Computed values

crystal	symmetry	system	functional	remark	result
TaSnSe4	P2/m	+4.5% uniaxial strain along [001]	PBE+D3(BJ)	-	maximum first-shell bond length around selenium 2.870 Å; mean transverse strain ε_trans -1.345 %
InGaTeSe	P2/m	-1.6% uniaxial strain along [001]	r2SCAN	-	maximum first-shell bond length around selenium 3.138 Å; mean transverse strain ε_trans 0.444 %
monoclinic PdSe2O5	C2/c	biaxially strained by -1% in the (010) plane	rev-vdW-DF2	-	maximum first-shell bond length around selenium 1.822 Å; strain perpendicular to the (010) plane 0.635 %
orthorhombic SnTiO2Se	Pmm2	at 15 gigapascals	PBEsol	-	maximum first-shell bond length around selenium 2.719 Å; relative volume variation -17.70 %
Se2MoO9	Cmmm	at 3 GPa	PBEsol	-	maximum first-shell bond length around selenium 1.831 Å; relative volume variation -2.297 %
monoclinic ordered WS0.25Se1.75	Cm	under uniaxial strain of +1.5% in the [100] direction	PBE+D3(BJ)	-	maximum first-shell bond length around selenium 2.546 Å; mean transverse strain ε_trans -0.119 %
MoSeO4	P2/m	at 2.5 GPa	PBEsol	-	maximum first-shell bond length around selenium 2.080 Å; relative volume variation -1.232 %
monoclinic In6Se7	P2_1/m	biaxially strained by -1.5% in the (100) plane	PBEsol	-	maximum first-shell bond length around selenium 3.069 Å; strain perpendicular to the (100) plane 1.303 %
monoclinic Al6Se7	P2_1/m	biaxially strained by -1% in the (100) plane	PBE	-	maximum first-shell bond length around selenium 2.733 Å; strain perpendicular to the (100) plane 0.610 %
β-tin(II) selenide	-	under uniaxial strain of -1% in the [100] direction	rev-vdW-DF2	-	maximum first-shell bond length around selenium 3.018 Å; mean transverse strain ε_trans 0.308 %
orthorhombic zinc selenite (ZnSeO3)	Pbca	under uniaxial strain of +0.75% in the [100] direction	PBEsol	-	maximum first-shell bond length around selenium 1.757 Å; mean transverse strain ε_trans -0.175 %
monoclinic MoReS2Se2	Pm	biaxially strained by +1.2% in the (001) plane	PBE+D3(BJ)	-	maximum first-shell bond length around selenium 2.573 Å; strain perpendicular to the (001) plane -0.634 %
Cd2ZnSeTe2	Imm2	+3% biaxial strain in the (100) plane	r2SCAN	-	maximum first-shell bond length around selenium 2.731 Å; strain perpendicular to the (100) plane -2.388 %
monoclinic PbGeSSe	Pm	biaxially strained by -1.2% in the (001) plane	rev-vdW-DF2	-	maximum first-shell bond length around selenium 3.262 Å; strain perpendicular to the (001) plane 0.557 %
orthorhombic zinc selenogallate (ZnGa2Se4)	Ama2	-	PBEsol	-	maximum first-shell bond length around selenium 2.488 Å
Cs2CuNbSe4	Fddd	-	PBEsol	-	maximum first-shell bond length around selenium 2.420 Å
orthorhombic GeSc2SeTe3	Imm2	at 1.5 gigapascals	r2SCAN	-	maximum first-shell bond length around selenium 2.882 Å; relative volume variation -3.123 %
monoclinic SnGe3Se2S2	Pm	biaxially strained by +3% in the (001) plane	rev-vdW-DF2	-	maximum first-shell bond length around selenium 3.399 Å; strain perpendicular to the (001) plane -1.485 %
monoclinic KFeSSe	Cc	biaxially strained by +3.6% in the (001) plane	PBE	not the ground state	maximum first-shell bond length around selenium 2.349 Å; strain perpendicular to the (001) plane -1.221 %
monoclinic SnPtSe4	C2/m	biaxially strained by -1.2% in the (100) plane	PBE+D3(BJ)	-	maximum first-shell bond length around selenium 2.699 Å; strain perpendicular to the (100) plane 2.470 %
monoclinic AgGaSeTe	Cc	biaxially strained by -1.2% in the (001) plane	PBEsol	-	maximum first-shell bond length around selenium 2.595 Å; strain perpendicular to the (001) plane 1.675 %
orthorhombic CuGaSeTe	I2_12_12_1	biaxially strained by +1% in the (001) plane	LDA	-	maximum first-shell bond length around selenium 2.456 Å; strain perpendicular to the (001) plane -1.188 %
orthorhombic ordered Hf0.75Zr0.25Se2	Amm2	biaxially strained by -0.5% in the (001) plane	PBEsol	-	maximum first-shell bond length around selenium 3.344 Å; strain perpendicular to the (001) plane 0.308 %
monoclinic Ge4S2SeTe	Pm	under uniaxial strain of -1% in the [100] direction	rev-vdW-DF2	-	maximum first-shell bond length around selenium 2.611 Å; mean transverse strain ε_trans 0.306 %
orthorhombic CuFeSeTe	Pmm2	biaxially strained by -1.6% in the (001) plane	rev-vdW-DF2	-	maximum first-shell bond length around selenium 2.418 Å; strain perpendicular to the (001) plane 1.478 %
Mo4SSe3Te4	Pm	-2.4% uniaxial strain along [010]	r2SCAN+rVV10	-	maximum first-shell bond length around selenium 2.569 Å; mean transverse strain ε_trans 0.479 %
monoclinic ZrSnSe4	C2/m	under uniaxial strain of +1% in the [001] direction	r2SCAN+D3(BJ)	-	maximum first-shell bond length around selenium 2.773 Å; mean transverse strain ε_trans -0.290 %
orthorhombic MgCd2SSe2	Imm2	biaxially strained by -2.4% in the (001) plane	PBE	-	maximum first-shell bond length around selenium 2.656 Å; strain perpendicular to the (001) plane 3.277 %
orthorhombic antimony(III) selenide (Sb2Se3)	Pnma	-	PBE+D3(BJ)	-	maximum first-shell bond length around selenium 2.792 Å
orthorhombic CdZnSSe	Pmm2	at 1 gigapascals	PBEsol	-	maximum first-shell bond length around selenium 2.598 Å; relative volume variation -1.494 %
orthorhombic ordered Sn0.5Ge0.5Se	Cmc2_1	biaxially strained by +1.6% in the (100) plane	rev-vdW-DF2	-	maximum first-shell bond length around selenium 3.445 Å
orthorhombic ordered SnS0.5Se0.5	Pmn2_1	at 2 gigapascals	rVV10	-	maximum first-shell bond length around selenium 2.815 Å; relative volume variation -5.522 %